Computed values

crystal	space group	system	functional	remark	charge-state transition level (+2/+3) referenced to the VBM [eV]	charge-state transition level (+2/+3) under the CBM [eV]
wurtzite ZnO	P63mc	Ga on Zn's site next to a vacancy of O, net spin 0 μB at charge +3 and 1 μB at charge +2, in a metastable form at charge +2	r²SCAN	one charge is never the lowest (negative U); the pair isn't bound at some charges; this method missed its lab check	0.85	0.41